With VASP (PBEsol, Makov-Payne), we obtain for threefold oxygen vacancy next to the dopant in Nb-doped HfO₂ at Δμ(O) = −3 eV (remark: Fermi level 2 eV below the conduction edge) a defect formation energy (DFE) of 1.75 eV.